Simulation summary

At the HSE06 level, Zn4SiGe3O12 in Cm shows a mean atomic volume of 13.9 Å³/atom.
At the PET-OMat-S (machine-learned potential) level, ordered CoGa0.8Al0.2 in P4/mmm (under uniaxial strain of -1.5% in the [110] direction) shows a mean atomic volume of 11.8 Å³/atom.
At the SevenNet-0 (machine-learned potential) level, HfAuCuIn in F-43m shows a mean atomic volume of 18.0 Å³/atom.
According to vdW-DF2, tetragonal perovskite strontium molybdate(IV) has a mean atomic volume of 13.5 Å³/atom.